Computed values

We ran HSE06 hybrid DFT on WAl (Fd-3m) (remark: without LO-TO splitting) and found that its ω_max(Γ) is 359 cm⁻¹. When ZnAl4As4S (R3m) is calculated with DFT (PBEsol) (remark: without LO-TO splitting), the ω_max(Γ) is 442 cm⁻¹. When CsAg2Br3 (Immm) (at the lattice parameters of CsAg2Cl3) is calculated with DFT (PBEsol) (remark: without LO-TO splitting), the ω_max(Γ) is 199 cm⁻¹. We ran DFT (PBEsol) on Ag4SrSb2 (R-3m) (at the lattice parameters of Ag4SrAs2) (remark: without LO-TO splitting) and found that its ω_max(Γ) is 191 cm⁻¹. When PtIn2 (Fm-3m) (+2.25% uniaxial strain along [110], other dimensions held) is calculated with DFT (PBEsol) (remark: without LO-TO splitting), the ω_max(Γ) is 135 cm⁻¹. We ran r2SCAN meta-GGA on RbLiHgF6 (P312) (on the lattice of KLiHgF6) (remark: without LO-TO splitting) and found that its ω_max(Γ) is 474 cm⁻¹. When WPd4 (R-3m) is calculated with HSE06 hybrid DFT (remark: without LO-TO splitting), the ω_max(Γ) is 223 cm⁻¹. We ran r2SCAN meta-GGA on BaLaAgS3 (Cmcm) (-3% uniaxial strain parallel to [001]) (remark: without LO-TO splitting) and found that its ω_max(Γ) is 288 cm⁻¹.